| compound | case | method | remark | nuclear quadrupole coupling constant C_Q of ¹⁷O [MHz] | quadrupolar asymmetry |
|---|---|---|---|---|---|
| low-density amorphous InGaZnO4 (5.53 g/cm³) | O atom (bonded to 2 In and 1 Ga at 1.85 to 2.06 Å), defect-free quenched configuration #5 | DFT (r2SCAN) | such values missed their lab check; a learned potential made the glass | 4.19 | 0.58 |